Computed values

According to rev-vdW-DF2//r²SCAN+rVV10, a single S atom on β-phase Si₃N₄(0001) with surface densities of 6.0 nm⁻² NH₂ and 6.0 nm⁻² NH (coverage 0.67 per nm²) (remark: not checked against measurements; at best metastable, as a reacted form is lower in r2SCAN+rVV10) has an adsorption energy, defined as E(adsorbate/surface) − E(surface) − E(free adsorbate) of -2.04 eV.
At the ωB97X-D3(BJ) level, gaseous WO(NMe2)2⁻ (doublet, anion of: bis(dimethylamido)oxotungsten) shows a distance between W and O of 1.727 Å, a minimum W–N distance between central atom and ligand of 2.010 Å, a longest centre–ligand distance r_max(W–N) of 2.016 Å, a θ(N–W–N) of 116 degrees, a N-W-O bond angle (min.) of 120 degrees and a largest ∠N–W–O of 123 degrees.
According to DFT-LDA, non-polar orthorhombic (Pbcn) HfO2 with Al on 3.12% of the cation sites and Ta on 3.12% of the cation sites (stress-free, one quasi-random Hf30AlTaO64 cell) (remark: not checked against measurements) has a relative energy with respect to the ferroelectric Pca2_1 phase of 96.4 meV per formula unit.
At the scalar-relativistic MP2 level, an isolated pair of neutral Sr and In atoms (lowest electronic state found, head-on collision, by centre-of-mass energy) (remark: not checked against measurements) shows a closest-approach distance at 1000 eV of 0.688 Å and a closest-approach distance at 3000 eV of 0.4837 Å.
At the PW6B95-D3(BJ)//ωB97X-D3(BJ) level, the addition reaction MoO₂I₂ + N₂H₄ → MoO(NH₂NH)(OH)I₂ in the gas phase (remark: not checked against measurements) shows a molar reaction enthalpy ΔrH at T = 298 K of -50.1 kJ/mol.
At the GGA-PBEsol level, polar orthorhombic (Pca21) ZrO2 with Al on 6.25% of the cation sites and W on 3.12% of the cation sites (stress-free, one quasi-random Zr29Al2WO64 cell) shows an average low-frequency dielectric constant at constant strain of 29.2, a static dielectric tensor component ε11 at fixed strain, with 1 along the long axis a of 21.8, an εb at fixed strain (static) of 31.3 and a static dielectric constant along the polar c axis at fixed strain of 34.6.
At the harmonic transition-state theory on RPBE//rev-vdW-DF2 level, the elementary step CH₃CHCH* → CH₃CHC* + H* at the Al/Co-terminated (110) surface of CoAl shows a lg(k_fwd/s⁻¹) at 200 °C of 11.4, a lg(k_fwd/s⁻¹) at 300 °C of 11.9, a lg(k_fwd/s⁻¹) at 400 °C of 12.2 and a log10 of the backward rate constant in site⁻¹ s⁻¹ at 300 °C and unit coverages of 6.5.
At the PBE0-D3(BJ)/SMD//B3LYP-D4 level, Si-N bond breaking by HF₂⁻(aq) in SiCN modeled as a Si(NH₂)₃-NHCH₃ cluster (3 further explicit waters, etchant at 1 mol/L, associative path) (remark: this method missed its lab check; the change with temperature is unreliable; ωB97M-V's Si-N barriers are far below those from measured etch rates) shows a lg(k/s⁻¹) per bond from Eyring theory at 80 °C and c(etchant) = 1 mol/L of 6.6.
According to ωB97M-V//r²SCAN+rVV10, the reaction Hf(NMe2)4 → HfC8H24N4(H)* (in which the surface's O-H bond parts, with what it took from the surface in brackets; Hf(NMe2)4 = tetrakis(dimethylamido)hafnium) at a full inhibitor layer of chlorotrimethylsilane (bound by SiMe3Cl + H* → SiC3H9* + HCl; 2.5 per nm²) on amorphous HfO₂ surface with an OH density of 6.7 nm⁻² (1.19 nm² cell) (remark: not checked against measurements; one patch of a glass that a learned potential made) has an ETS − E(separated reactants) of -0.51 eV, a transition-state energy relative to the adsorbed state of 0.55 eV and a ΔETS = ETS(with inhibitor) − ETS(without inhibitor), best site on each surface of 2.13 eV.
At the DD-r²SCAN + one-dimensional multiphonon theory with HSE06 coupling level, Mo on Zr's site in monoclinic ZrO2 (P21/c) (net spin 0 μB at charge +2 and 1 μB at charge +1) (remark: the host also self-traps holes; other routes probably dominate; depends on where the coupling is taken; such values missed their lab check badly, and real capture can be far faster) shows a hole capture cross-section σp at 300 K via direct multiphonon emission, defect charge q = +1 before capture of 1.4e-24 cm².
At the PBE0-D3(BJ)//ωB97X-D3(BJ) level, the gas-phase dissociative electron attachment e⁻ + RhMe → Rh⁻ + CH3 (remark: not checked against measurements; a ground state's spin is unsure; an atom's spin-orbit lowering may be too small) shows a thermochemical reaction threshold ΔE(0 K) of 1.42 eV.
According to r²SCAN, GaN (wurtzite), Mg content 12.5% and Zr content 12.5% of cation sites (stress-free, one quasi-random Ga36Mg6Zr6N48 cell, uniform polarization reversal through the layered hexagonal structure) (remark: not checked against measurements) has a polarization switching barrier of 283.5 meV per formula unit, an energy difference between the reversed and initial states at fixed dopant positions of -2.0 meV per formula unit and a spontaneous polarization Ps (half the switched charge along c) of 121.7 μC/cm2.
According to r²SCAN+rVV10 with HSE06 band edges, interstitial Al in 3R-MoS2 (R3m) (remark: a lower state may be missing; such peaks were too low in GaN) has an emission maximum assuming radiative electron capture by a center of charge +2 of 0.88 eV.
According to LAK ΔSCF on r²SCAN geometries, an O atom (of a hydroxyl; neighbours Ga at 1.86 Å (which has 5 O), Ga at 1.95 Å (5 O); H at 0.970 Å; 0.97 Å from the defect) at interstitial H (charge +1; as a hydroxyl; nearest metals Ga at 2.3 Å, Ga at 2.3 Å, Ga at 2.8 Å, Ga at 2.8 Å and Ga at 3.2 Å) in amorphous Ga2O3 (remark: a learned potential made the glass; without the cell's charged background, about 0.2 eV higher per unit of positive charge) has an O 1s core-level binding energy shift relative to the O average in the defect-free film of 2.01 eV.
At the DD-r²SCAN level, a technetium interstitial (Tcᵢ) in diamond cubic Si (net spin 0 μB at charge +1 and 1 μB at charge 0) (remark: such values missed their lab check) shows a Franck–Condon energy EFC in final charge state +1, from the ground-state geometry of initial charge state 0 of 0.02 eV, a Huang–Rhys factor S for relaxation in charge state +1 from the geometry of charge state 0 of 0.55, an effective phonon energy at charge +1, +1/0 configuration coordinate of 29 meV, a Franck–Condon energy EFC in final charge state 0, from the ground-state geometry of initial charge state +1 of 0.02 eV, a Huang–Rhys factor S for relaxation in charge state 0 from the geometry of charge state +1 of 0.55 and an effective phonon energy at charge 0, +1/0 configuration coordinate of 29 meV.
According to PBE0-D3(BJ)//ωB97X-D3(BJ), the gas-phase dissociation PMe2(NHtBu) → PMe(NHtBu) + CH3 (remark: not checked against measurements) has a bond dissociation energy at 0 K of 2.85 eV.